* W2C in P-31m: r²SCAN formation energy 0.01 eV per atom; vs expt.: W2C (phase not stated): formation enthalpy -6.3 kcal/mol (298 K, combustion calorimetry)
* MgB9N in R-3m: r²SCAN shear modulus G 179 GPa, E-modulus 421 GPa
* FeSrSbO5 in C2/c: r2SCAN+U mass density 5.22 g/cm^3, energy above the lowest-energy combination of other phases 18 meV per atom
* Ba3ScB9O18 in P63/m: r²SCAN mean atomic volume 11.8 Å³ per atom
* NbHf4ScSi4(100) surface in Pm: r²SCAN γ_surf 2.14 J/m²
* Ba2P2Se6 in P2_1/c: HSE theoretical band gap 3.17 eV
* Mg2SrP2 in P-3m1: the RPA on formation and cohesion (on r2SCAN's orbitals) compound formation energy from RPA total energies -1.17 eV per atom, atomisation energy per atom within the random phase approximation (RPA) 3.36 eV per atom
* SnScNaO4 in Pmc2_1: r²SCAN formation energy -2.60 eV per atom
* Ir3Li in P6_3/mmc: r²SCAN formation energy 0.03 eV per atom
* MoCaSrBaO6 in F-43m: r²SCAN mass density 5.27 g/cm^3, energy above the lowest-energy combination of other phases 37 meV per atom, crystal binding energy relative to isolated atoms 5.75 eV per atom
* FeNb2B2 in P4/mbm: r²SCAN mass density 7.65 g/cm^3, energy above the lowest-energy combination of other phases 19 meV per atom, crystal binding energy relative to isolated atoms 6.64 eV per atom, DOS at the Fermi level 0.32 per eV per atom
* RhMn2C in P6_3/mmc: r²SCAN formation energy -0.12 eV per atom